Simulation summary

Si-N cleavage at SiF₂-NH in the silicon nitride ring model SiF₂NH(SiH₂NH)₃ by HF + H₃O⁺ (aq), with 3 extra water molecules treated explicitly, 1 mol L⁻¹ preassembled etchant, via an associative pathway
functional: LC-ωPBE-D3(BJ)/SMD//B3LYP-D4
remark: this method missed its lab check; in ωB97M-V/SMD it lies below a neighboring minimum, so is no barrier from that side
Gibbs free energy of the second transition state (H transfer) relative to the separated reactants at 25 °C: -8.7 kJ mol⁻¹

bilayer of MoSSe (Se-Mo-S from the bottom) on MoSSe (S-Mo-Se from the bottom) midway between AbA BcB and AbA CaC stacking, 4 GPa out-of-plane compression, bottom-to-top site notation, anions capitalized
functional: rev-vdW-DF2
remark: not checked against measurements; sensitive to the choice of valence shells
relative enthalpy ΔH with respect to AbA BcB stacking: 39.47 meV per unit cell
interlayer separation measured between the facing planes of atoms: 2.973 Å

alpha-Al₂O₃ (R3̄c, rhombohedral), N_O–Cuᵢ center, charge -1, spin 1/2, about C1 symmetry, nucleus: N with 4 Al at 1.86 to 2.01 Å and 1 Cu at 1.93 Å, part of the defect, 3.79 Å from the atom with the most spin
functional: DD-PBE0 on HSE06 geometries
remark: this charge is never the stable one
¹⁴N Fermi contact hyperfine constant: 3.67 MHz
¹⁴N dipolar HFCC A_dip (A∥ = A_iso + 2A_dip): 0.60 MHz
¹⁴N nuclear quadrupole coupling constant: -0.53 MHz
Voronoi spin population of the atom: 0.006 electrons

α-quartz SiO₂(101̄0) with 7.6 vicinal silanols per nm², etch step (*O)3Si(OH) + HF(g) + H2O(g) → (*O)2SiF(OH) + *OH + H2O(g) (HF breaking the Si-O back bond, with H2O as the proton's relay), 1.31 nm² surface cell
functional: RPBE//r2SCAN+rVV10
remark: r2SCAN+rVV10 missed its lab check on barriers; a higher saddle may lie on the way
E(TS) − E(adsorbed reactants): 2.53 eV
TS energy relative to isolated reactants: 1.94 eV
reverse barrier height measured from the adsorbed product state: 0.97 eV